Simulation summary

Formula & System & Theory & Remark & Result \\
\hline
shorted FeCAP made of (001)-oriented Pca21 Hf$_{0.5}$Zr$_{0.5}$O$_{2}$ and (111)-oriented, nitrogen-terminated TiN electrodes & 8 cation planes thick, ordered alloy, rock-salt TiN strained to fit the film, abrupt single-domain model, polarization counted from cubic fluorite, with 1/2 O added and 1/2 H added for each outermost cation at its top interface, polarized away from the top interface & PBEsol on r2SCAN+rVV10 geometries & the same calculation in HSE06 missed its lab check; an electrode reconstructed & electron barrier (interface that the polarization points away from) 2.93 eV; electron barrier (interface that the polarization points toward) 3.96 eV; hole barrier (interface that the polarization points away from) 1.16 eV; hole barrier (interface that the polarization points toward) 0.14 eV \\
shorted FeCAP made of (001)-oriented Pca21 HfO$_{2}$ and (111)-oriented, nitrogen-terminated TaN electrodes & t$_{FE}$ = 8 cation layers, B1-TaN strained to the FE lattice, abrupt monodomain model, P vs. cubic fluorite & RPBE on r2SCAN+rVV10 geometries & the same calculation in HSE06 missed its lab check; an electrode reconstructed & electron barrier (interface that the polarization points away from) 1.42 eV; electron barrier (interface that the polarization points toward) 3.39 eV; hole barrier (interface that the polarization points toward) 1.29 eV \\